Computed values

Formula, System, Method, Remark, Fermi-contact hyperfine coupling a for silicon-29 [MHz], Anisotropic ²⁹Si hyperfine constant b (A∥ = a + 2b) [MHz]
diamond cubic silicon, "substitutional Ti, charge -1, spin 1/2, about D2d symmetry, nucleus: Si with 4 Si at 2.34 to 2.36 Å, 5.98 Å from the atom with the most spin, mean of 8 alike", hybrid DFT (HSE06), sensitive to the k-mesh; the isotropic part lacks core polarization, 1.06, -0.10